Sc-Ru-Zn compound Sc2RuZn3 in R-3m, #166 by DFT (r2SCAN) → elastic shear modulus 56 GPa, Young's modulus E 146 GPa
Nd-Ag-Hg compound NdAgHg in P-6m2, #187 by r2SCAN+rVV10 → elastic shear modulus 28 GPa, Young's modulus E 75 GPa
Hg2PbGeP4 in I-4, #82 by DFT (r2SCAN) → K0 64 GPa
KNi2In9 in P6/mmm by DFT (PBEsol) → calculated VBM–CBM gap 0.00 eV
ThTaN3 (thorium tantalum nitride) in Pnma, #62 by DFT (r2SCAN) → K0 258 GPa
Ti8C5 (titanium carbide) in R-3m, #166 by DFT (r2SCAN) → r2SCAN resistivity of a square wire of width 8 nm at 300 K, including any spin-orbit correction 78.7 micro-ohm cm, τ_Drude (300 K, r2SCAN, SOC-corrected where applicable) 30.5 fs, phonon contribution to the resistivity at 77 K from Ziman's formula with the r2SCAN functional and any spin-orbit coupling (SOC) correction 2.32 micro-ohm cm, Drude plasma energy at the r2SCAN level, with any correction for the spin-orbit interaction 1.92 eV, (1/ρ)(dρ/dT) of the phonon-limited resistivity at 300 K in r2SCAN with any SOC correction 0.477 % per K, ρ_max/ρ_min over crystal directions 1.23
BaAg2As2 in I4/mmm, gap: HSE06, wavelength: 193, period: 100, width: 30, height: 150 by Meep, on PBEsol → extinction ratio of the wire-grid polariser at a wavelength of 193 nm 16.8 dB, transmittance of the wire-grid polariser at a wavelength of 193 nm 27 %
ZnAlPS in R3m, #160 by DFT (r2SCAN) → ρ 3.22 g/cm³, energy relative to competing phases -8 meV/atom, cohesive energy (E_coh) 3.72 eV atom⁻¹
HfZr5C5 (hafnium zirconium carbide) in C2/m, #12 by DFT (r2SCAN) → elastic shear modulus 145 GPa, Young's modulus E 352 GPa
InTi3N2 (indium titanium nitride) in P63/mmc, #194 by anisotropic Eliashberg theory in r2SCAN → anisotropic Eliashberg Tc (r2SCAN) 8.2 K
MnVO4 (manganese vanadium oxide) in C2/c, #15 by r2SCAN+U → formation energy from the elements -2.21 eV atom⁻¹
Sc-Os-Bi compound Sc6OsBi2 in P-62m, #189 by PBEsol with the coupling to phonons, with spin-orbit coupling → Sommerfeld coefficient with SOC 30.33 mJ/(mol K²)
In3AlP4 in P-43m, temperature: 300, grain: 2 by hybrid DFT (HSE06) → lattice thermal conductivity along the c axis at 300 K (BTE, HSE06) 40.85 W/mK
Ti2Te3S3 in Pm, #6 by r2SCAN+rVV10 → ρ 5.14 g/cm³, energy relative to competing phases 220 meV/atom, cohesive energy (E_coh) 4.15 eV atom⁻¹, density of states at the Fermi energy 0.17 per eV per atom
NiAuF6 in P-1 by DFT (r2SCAN) → formation energy from the elements -1.50 eV atom⁻¹
Th6Mn23 in Fm-3m by DFT (r2SCAN) → formation energy from the elements -0.04 eV atom⁻¹